| crystal | symmetry | functional | remark | bulk modulus [GPa] | measured |
|---|---|---|---|---|---|
| GaKSiS4 | I-4 | SevenNet-l3i5 (machine-learned potential) | - | 22 | - |
| Ni4Y3Ge4 | Immm | MACE-MPA-0 (machine-learned potential) | - | 112 | - |
| palmierite-type Mo2PbK2O8 | - | MACE-MPA-0 (machine-learned potential) | - | 30 | - |
| Pb2Si11C | Imm2 | PET-OMat-S (machine-learned potential) | - | 75 | - |
| SnB2O3F2 | P31m | hybrid DFT (HSE06) | - | 63 | - |
| PdTcO4 | P21/c | SevenNet-l3i5 (machine-learned potential) | - | 211 | - |
| Sc2LuMg3N3O3 | C2/m | SevenNet-0 (machine-learned potential) | - | 164 | - |
| Mn4VFeTi2N2 | I4/mmm | PET-OMat-S (machine-learned potential) | - | 202 | - |
| PdRbCsSi2 | P3m1 | PET-OMat-S (machine-learned potential) | - | 19 | - |
| SnAu2BaSeO3 | P1 | SevenNet-0 (machine-learned potential) | - | 25 | - |
| Zr3Ga4 | Immm | PET-OMat-S (machine-learned potential) | - | 105 | - |
| α-cristobalite germanium(IV) oxide | P41212 | PET-OMat-S (machine-learned potential) | - | 19 | GeO2 (rutile, P42/mnm): bulk modulus = 265 GPa |
| Sn2Zn4Rh8CdMg | I4/mmm | DFT (PBEsol) | - | 181 | - |
| Nb | Fd-3m | BLYP | - | 156 | Nb (Im-3m): bulk modulus = 170.2 GPa (298 K, isothermal) |
| AlAu5 | P4/mmm | DFT-LDA | doubtful: it relaxed to a cell whose proportions differ from the given one's by over 8% | 182 | - |
| Hf2Ta3Si4 | P21/c | PET-OMat-S (machine-learned potential) | - | 179 | - |